Computed values

We ran ωB97M-V with measured sublimation enthalpies on the reaction Ru(C2H5)Cp(CO)2(g) + 5/2 N2H4(g) → Ru(s) + C2H4(g) + 5 HCN(g) + 2 CO(g) + 11/2 H2(g) (remark: this method missed its lab check) and found that its ΔrH(298 K) is 5.12 eV.